Calculated properties

- BaPtSb (P-6m2, No. 187), neutral interstitial antimony, 24-atom cell, from the pure elements: r²SCAN (remark: doubtful: it includes the strain energy of another functional's geometry) energy of formation 2.1 eV
- Cd2SeTe (R3m), neutral Cd-on-Te antisite (site 2 of 2), 32-atom cell, from the pure elements: GGA-PBEsol (remark: doubtful: it includes the strain energy of another functional's geometry) energy of formation 2.7 eV
- wurtzite GaN (P63mc), neutral N interstitial, 36-atom cell, N-rich: GGA-PBE energy of formation 4.7 eV
- TaNbCN (Pm), neutral Ta vacancy (site 1 of 3), 24-atom cell, from the pure elements: GGA-PBEsol energy of formation 2.9 eV